Compound  System  Theory  Remark  Result
underdense amorphous InGaZnO₄ of density 4.75 g/cm³  11 O atoms (those within 4 Å of the defect) at interstitial H (charge -1; as H on metal; nearest metals In at 1.9 Å, In at 1.9 Å, Ga at 3.2 Å, Ga at 3.2 Å and Zn at 3.3 Å)  r²SCAN  not checked against measurements; a learned potential made the glass; usually not the lowest form at this charge; includes a lasting rearrangement of the glass; without the cell's charged background, about 0.2 eV higher per unit of positive charge  average defect-induced change in the initial-state O 1s binding energy of the same atoms -0.30 eV
a-InGaZnO (In:Ga:Zn = 1:1:4)  11 non-hydroxyl O atoms (those within 4 Å of the defect) at interstitial H (charge -1; as a hydroxyl; nearest metals Ga at 2.5 Å, In at 2.5 Å, In at 2.6 Å, In at 2.7 Å and Zn at 2.8 Å)  r²SCAN  not checked against measurements; a learned potential made the glass; it may ionize in a larger cell; metals trap two of the electrons, and in HSE06 such forms are almost never as stable as charge +1; includes a lasting rearrangement of the glass; without the cell's charged background, about 0.2 eV higher per unit of positive charge  average defect-induced change in the initial-state O 1s binding energy of the same atoms 0.01 eV
a-InGaZnO (In:Ga:Zn = 1:3:2)  96 O atoms, defect-free, melt-quenched sample 3  r²SCAN  not checked against measurements; a learned potential made the glass  O 1s XPS binding energy shift from the all-O average (initial-state approximation, mean of the 17 sites bonded to 2 Ga and 1 Zn) -0.01 eV; O 1s XPS binding energy shift from the all-O average (initial-state approximation, mean of the 7 sites bonded to 2 Ga and 2 Zn) 0.27 eV; initial-state contribution to the oxygen 1s binding-energy shift, averaged over the 7 atoms bonded to 3 Ga and referenced to the average of all oxygen atoms 0.01 eV; O 1s XPS binding energy shift from the all-O average (initial-state approximation, mean of the 4 sites bonded to 3 Ga and 1 Zn) 0.34 eV; O 1s XPS binding energy shift from the all-O average (initial-state approximation, mean of the 8 sites bonded to 1 Ga and 2 Zn) -0.26 eV; O 1s XPS binding energy shift from the all-O average (initial-state approximation, mean of the 4 sites bonded to 2 In and 1 Ga) -0.09 eV
o-phase Hf₀.₅Zr₀.₅O₂ MIM stack (TiN(111) electrodes, O excess of 5.6 atoms nm⁻²)  model's 24 O atoms bonded to two Hf and one Zr in the orthorhombic Hf0.5Zr0.5O2 in a stack  PBEsol on r²SCAN geometries  atoms' shifts narrowly missed their lab check; one small model of the interface; the oxide has a head-to-head domain wall; the shift's zero is unsure by a few tenths of an eV  mean initial-state O 1s binding-energy shift (relative to the mean line 3 to 5.5 Å from the metal in the orthorhombic Hf0.5Zr0.5O2) -0.35 eV; lowest initial-state O 1s binding-energy shift (relative to the mean line 3 to 5.5 Å from the metal in the orthorhombic Hf0.5Zr0.5O2) -0.55 eV; highest initial-state O 1s binding-energy shift (relative to the mean line 3 to 5.5 Å from the metal in the orthorhombic Hf0.5Zr0.5O2) -0.08 eV
HfO₂/SiO₂ (both amorphous) between (001)-oriented TiN electrodes with O added at an areal density of 1.7 nm⁻²  model's 2 O atoms bonded to two Hf and one Si in the amorphous SiO2 in a stack  PBEsol on r²SCAN geometries  atoms' shifts narrowly missed their lab check; one small model of the interface; the shift's zero is unsure by a few tenths of an eV; includes this model's interface dipole  mean O 1s initial-state CLS with respect to the average line position 3–5.5 Å from the metal in a-HfO₂ 1.20 eV; lowest O 1s binding energy shift in the initial-state approximation, relative to the average binding energy in amorphous HfO₂ at 3–5.5 Å from the metal 1.08 eV; O 1s ΔBE (initial state, max) vs. the a-HfO₂ average at 3–5.5 Å from the metal 1.32 eV
a-InGaZnO (In:Ga:Zn = 2:2:1)  12 O atoms (those within 4 Å of the defect) at interstitial H (charge -1; as H on metal; nearest metals Ga at 1.6 Å, Ga at 2.4 Å, Zn at 2.5 Å, Zn at 3.0 Å and In at 3.5 Å)  r²SCAN  not checked against measurements; a learned potential made the glass; usually not the lowest form at this charge; includes a lasting rearrangement of the glass; without the cell's charged background, about 0.2 eV higher per unit of positive charge  average defect-induced change in the initial-state O 1s binding energy of the same atoms -0.18 eV
amorphous In-Ga-Zn oxide (In:Ga:Zn = 2:1:1)  10 non-hydroxyl O atoms (those within 4 Å of the defect) at interstitial H (charge -1; as a hydroxyl; nearest metals Ga at 2.3 Å, Ga at 2.4 Å, Zn at 2.6 Å, Zn at 2.6 Å and Zn at 2.6 Å)  r²SCAN  not checked against measurements; a learned potential made the glass; it may ionize in a larger cell; metals trap two of the electrons, and in HSE06 such forms are almost never as stable as charge +1; without the cell's charged background, about 0.2 eV higher per unit of positive charge  average defect-induced change in the initial-state O 1s binding energy of the same atoms -0.03 eV
amorphous In-Zn oxide (In:Zn = 2:1)  10 O atoms (those within 4 Å of the defect) at an O vacancy holding one H (charge -1; as H on metal; the missing O was bonded to 3 In and 1 Zn; nearest metals In at 1.8 Å, In at 2.0 Å, Zn at 2.1 Å, In at 3.2 Å and In at 3.4 Å)  r²SCAN  not checked against measurements; a learned potential made the glass; it may ionize in a larger cell; metals trap two of the electrons, and in HSE06 such forms are almost never as stable as charge +1; includes a lasting rearrangement of the glass; without the cell's charged background, about 0.2 eV higher per unit of positive charge  average defect-induced change in the initial-state O 1s binding energy of the same atoms 0.06 eV
amorphous In-Ga-Zn oxide (In:Ga:Zn = 4:2:3)  12 O atoms (those within 4 Å of the defect) at an O vacancy (charge +2; the missing O was bonded to 2 In, 1 Ga and 1 Zn; nearest metals Ga at 2.0 Å, In at 2.1 Å, In at 2.5 Å, Zn at 2.6 Å and Zn at 3.2 Å)  r²SCAN  not checked against measurements; a learned potential made the glass; without the cell's charged background, about 0.2 eV higher per unit of positive charge  average defect-induced change in the initial-state O 1s binding energy of the same atoms 0.21 eV
amorphous In-Ga-Zn oxide (In:Ga:Zn = 3:1:1)  11 O atoms (those within 4 Å of the defect) at interstitial H (charge -1; as H on metal; nearest metals Zn at 1.7 Å, In at 1.9 Å, Zn at 2.5 Å, Ga at 3.0 Å and In at 3.1 Å)  r²SCAN  not checked against measurements; a learned potential made the glass; usually not the lowest form at this charge; without the cell's charged background, about 0.2 eV higher per unit of positive charge  average defect-induced change in the initial-state O 1s binding energy of the same atoms -0.22 eV
indium gallium oxide (amorphous, 3 In per 1 Ga)  11 O atoms (those within 4 Å of the defect) at an O vacancy holding one H (charge +1; as H on metal; the missing O was bonded to 2 In and 2 Ga; nearest metals Ga at 2.0 Å, In at 2.1 Å, Ga at 2.3 Å, In at 2.7 Å and Ga at 3.3 Å)  r²SCAN  not checked against measurements; a learned potential made the glass; without the cell's charged background, about 0.2 eV higher per unit of positive charge  average defect-induced change in the initial-state O 1s binding energy of the same atoms 0.15 eV
a-InGaZnO (In:Ga:Zn = 1:1:2)  10 O atoms (those within 4 Å of the defect) at interstitial H (charge -1; as H on metal; nearest metals Zn at 1.7 Å, Zn at 1.9 Å, In at 2.2 Å, Zn at 2.7 Å and Ga at 3.5 Å)  r²SCAN  not checked against measurements; a learned potential made the glass; usually not the lowest form at this charge; without the cell's charged background, about 0.2 eV higher per unit of positive charge  average defect-induced change in the initial-state O 1s binding energy of the same atoms -0.24 eV
amorphous In-Zn oxide (In:Zn = 5:1)  13 O atoms (those within 4 Å of the defect) at an O vacancy (charge 0; the missing O was bonded to 3 In; nearest metals In at 1.9 Å, In at 2.5 Å, In at 2.5 Å, In at 3.1 Å and In at 3.3 Å)  r²SCAN  not checked against measurements; a learned potential made the glass; it may ionize in a larger cell  average defect-induced change in the initial-state O 1s binding energy of the same atoms 0.06 eV
a-InGaZnO (In:Ga:Zn = 1:3:6)  11 O atoms (those within 4 Å of the defect) at an O vacancy (charge +2; the missing O was bonded to 1 Ga and 2 Zn; nearest metals Ga at 1.8 Å, Zn at 2.6 Å, Zn at 3.0 Å, Zn at 3.3 Å and Zn at 3.5 Å)  r²SCAN  not checked against measurements; a learned potential made the glass; includes a lasting rearrangement of the glass; without the cell's charged background, about 0.2 eV higher per unit of positive charge  average defect-induced change in the initial-state O 1s binding energy of the same atoms 0.10 eV
Ru(0001)/a-SiO₂/Ru(0001) stack with 1.1 extra O atoms per nm²  model's 2 O atoms bonded to one Ru and one Si in the amorphous SiO2 in a stack  PBEsol on r²SCAN geometries  atoms' shifts narrowly missed their lab check; one small model of the interface; the shift's zero is unsure by a few tenths of an eV  mean O 1s initial-state CLS with respect to the average line position 3–5.5 Å from the metal in a-SiO₂ -0.46 eV; lowest O 1s binding energy shift in the initial-state approximation, relative to the average binding energy in amorphous SiO₂ at 3–5.5 Å from the metal -0.60 eV; O 1s ΔBE (initial state, max) vs. the a-SiO₂ average at 3–5.5 Å from the metal -0.33 eV
amorphous HfO2 between TaN(001) electrodes  model's 2 O atoms bonded to five Hf in the amorphous HfO2 in a stack  PBEsol on r²SCAN geometries  atoms' shifts narrowly missed their lab check; one small model of the interface; the shift's zero is unsure by a few tenths of an eV  mean O 1s initial-state CLS with respect to the average line position 3–5.5 Å from the metal in a-HfO₂ 0.03 eV; lowest O 1s binding energy shift in the initial-state approximation, relative to the average binding energy in amorphous HfO₂ at 3–5.5 Å from the metal -0.13 eV; O 1s ΔBE (initial state, max) vs. the a-HfO₂ average at 3–5.5 Å from the metal 0.20 eV
amorphous In-Ga-Zn oxide (In:Ga:Zn = 2:1:2)  12 O atoms (those within 4 Å of the defect) at an O vacancy (charge 0; the missing O was bonded to 1 In and 2 Ga; nearest metals Ga at 1.2 Å, In at 1.9 Å, Ga at 2.1 Å, Ga at 3.3 Å and Zn at 3.4 Å)  r²SCAN  not checked against measurements; a learned potential made the glass; it may ionize in a larger cell  average defect-induced change in the initial-state O 1s binding energy of the same atoms -0.05 eV
a-InGaZnO (In:Ga:Zn = 10:1:1)  10 O atoms (those within 4 Å of the defect) at an O vacancy holding one H (charge +1; as H on metal; the missing O was bonded to 3 In; nearest metals In at 1.8 Å, In at 2.2 Å, In at 2.3 Å, In at 3.2 Å and In at 3.6 Å)  r²SCAN  not checked against measurements; a learned potential made the glass; without the cell's charged background, about 0.2 eV higher per unit of positive charge  average defect-induced change in the initial-state O 1s binding energy of the same atoms 0.19 eV
a-InGaZnO (In:Ga:Zn = 5:1:6)  11 O atoms (those within 4 Å of the defect) at an O vacancy (charge +2; the missing O was bonded to 2 In and 2 Zn; nearest metals Zn at 1.9 Å, In at 2.2 Å, In at 2.3 Å, Zn at 2.6 Å and Ga at 3.2 Å)  r²SCAN  not checked against measurements; a learned potential made the glass; without the cell's charged background, about 0.2 eV higher per unit of positive charge  average defect-induced change in the initial-state O 1s binding energy of the same atoms 0.05 eV
SiO₂/Si₀.₇₅Ge₀.₂₅(001) system with the in-plane lattice parameter fixed to that of Si  model's 68 O atoms bonded to two Si in the amorphous SiO2 in a stack  PBEsol on HSE06 geometries  atoms' shifts narrowly missed their lab check; one small model of the interface; the alloy is an ordered stand-in  mean O 1s chemical shift (initial state) from the average binding energy in the bulk-like region of the amorphous SiO₂ 0.04 eV; initial-state O 1s XPS shift (minimum, referenced to the average peak position inside the amorphous SiO₂ film) -0.26 eV; maximum initial-state O 1s XPS chemical shift, measured from the mean peak position inside the amorphous SiO₂ 0.36 eV
Al₂O₃/cation-terminated In₀.₅Ga₀.₅As(001)  model's 8 O atoms bonded to one Al, one Ga and one In in the amorphous Al2O3 in a stack  PBEsol on HSE06 geometries  atoms' shifts narrowly missed their lab check; one small model of the interface; the alloy is an ordered stand-in  mean O 1s chemical shift (initial state) from the average binding energy in the bulk-like region of the amorphous Al₂O₃ 0.49 eV; initial-state O 1s XPS shift (minimum, referenced to the average peak position inside the amorphous Al₂O₃ film) 0.02 eV; maximum initial-state O 1s XPS chemical shift, measured from the mean peak position inside the amorphous Al₂O₃ 1.00 eV
amorphous In2O3  11 O atoms (those within 4 Å of the defect) at an O vacancy (charge +2; the missing O was bonded to 4 In; nearest metals In at 2.2 Å, In at 2.5 Å, In at 2.9 Å, In at 3.0 Å and In at 3.6 Å)  r²SCAN  not checked against measurements; a learned potential made the glass; without the cell's charged background, about 0.2 eV higher per unit of positive charge  average defect-induced change in the initial-state O 1s binding energy of the same atoms 0.14 eV